Crystal  Space group  Theory  off-diagonal fraction κ_OD/κ_L at 300 K (BTE, r2SCAN) [%]  r2SCAN Boltzmann-equation mean phonon linewidth relative to frequency at 300 K [%]
FeCr2Se4  C2/m, No. 12  Boltzmann equation in r2SCAN  5.37  2.02